DFT results

## Bi3GaO6 [P21/c]
r²SCAN results
calculated least direct gap with spin-orbit coupling: 2.27 eV

## Na8As2Po [Immm]
r2SCAN+rVV10 results
calculated least direct gap with spin-orbit coupling: 0.60 eV

## Al1 Sb1 Se5 Sr2 [Cmc2_1]
r2SCAN+rVV10 results
calculated least direct gap with spin-orbit coupling: 1.76 eV

## silver tungsten oxide Ag2W2O7 [P-1]
r²SCAN results
calculated least direct gap with spin-orbit coupling: 1.84 eV

## barium tin phosphide Ba3Sn2P4 [C2/c]
r2SCAN+rVV10 results
calculated least direct gap with spin-orbit coupling: 0.17 eV

## Au1 Ba2 Br1 O2 [R-3m]
r2SCAN+rVV10 results
calculated least direct gap with spin-orbit coupling: 2.38 eV

## rubidium bismuth gallium oxide Rb2Bi2Ga2O7 [P-3m1]
r²SCAN results
calculated least direct gap with spin-orbit coupling: 3.70 eV

## PbH3SBr3 [Cm]
r2SCAN+rVV10 results
calculated least direct gap with spin-orbit coupling: 2.50 eV

## K2(H6TeO6)(SeO4) [C2/c]
r²SCAN results
calculated least direct gap with spin-orbit coupling: 4.55 eV

## Au1 I5 K2 O15 [Cmc2_1]
r²SCAN results
calculated least direct gap with spin-orbit coupling: 2.48 eV

## calcium hafnium sulfide Ca6HfS8 [Fm-3m]
r²SCAN results
calculated least direct gap with spin-orbit coupling: 2.61 eV

## frohbergite (FeTe2)
r²SCAN results
calculated least direct gap with spin-orbit coupling: 0.96 eV

## cesium thallium scandium sulfide Cs2TlScS4 [Fddd]
r2SCAN+rVV10 results
calculated least direct gap with spin-orbit coupling: 2.38 eV

## thallium cerium iodide Tl3CeI7 [Cm]
r2SCAN+rVV10 results
calculated least direct gap with spin-orbit coupling: 0.36 eV

## I2 Se2 Th1 [C2/m]
r2SCAN+rVV10 results
calculated least direct gap with spin-orbit coupling: 1.99 eV

## PdC8O2N2H10I2 [P-1]
r2SCAN+rVV10 results
calculated least direct gap with spin-orbit coupling: 2.67 eV

## cesium thallium bromide CsTl3Br6 [P2_1/c]
r2SCAN+rVV10 results
calculated least direct gap with spin-orbit coupling: 1.87 eV

## Ba1 O6 Sn1 Te1 [P-31c]
r²SCAN results
calculated least direct gap with spin-orbit coupling: 3.58 eV

## S6 Sb1 Sc2 Tl3 [C2/m]
r²SCAN results
calculated least direct gap with spin-orbit coupling: 1.21 eV

## Rb2CeSnSe4 [P2/m]
r2SCAN+rVV10 results
calculated least direct gap with spin-orbit coupling: 0.17 eV

## Br6 Hg3 Se2 Zr1 [P2_1/c]
r2SCAN+rVV10 results
calculated least direct gap with spin-orbit coupling: 2.53 eV

## rubidium palladium gold chloride RbPdAuCl6 [Cm]
r2SCAN+rVV10 results
calculated least direct gap with spin-orbit coupling: 0.80 eV

## rubidium silver telluride RbAg3Te2 [C2/m]
r2SCAN+rVV10 results
calculated least direct gap with spin-orbit coupling: 0.51 eV

## Na1 Sb1 Se2 [C2/c]
r2SCAN+rVV10 results
calculated least direct gap with spin-orbit coupling: 0.55 eV
experimental value: Na1 Sb1 Se2 (Fm-3m): band gap = 1.3 eV (298 K, approximate)